Computed values

## polar orthorhombic (Pca2_1) HfO$_{2}$, Sr on 3.12% of cation sites, compensating O vacancies on 1.56% of O sites, uncompensated O vacancies on 1.56% of O sites, cell relaxed to zero stress, single Hf$_{31}$SrO$_{62}$ SQS, all units switched together through Pbcm, oxygen penetrating the cation planes
r2SCAN results
remark: the same calculation in r2SCAN+rVV10 missed its lab check; real films switch at far lower fields
ideal coercive field from the steepest point of the switching energy profile, forward: 19.1 MV/cm
intrinsic coercive field from the maximum slope of the switching path, backward: 19.3 MV/cm